- splitting of Si$_{2}$H$_{6}$* into 2 SiH$_{3}$* on the ruthenium (0001) facet bearing an acetylacetonate (acac) adlayer of 1.9 ligands per nm², 1.59 nm² cell, acac: acetylacetonate: r2SCAN+rVV10//rev-vdW-DF2 (remark: the same calculation in rev-vdW-DF2 missed its lab check on clean surfaces' barriers; the barrier may be too high, as the path starts above the reactants' lowest state; an earlier saddle may be higher) apparent activation energy relative to the gas-phase reactant -4.40 eV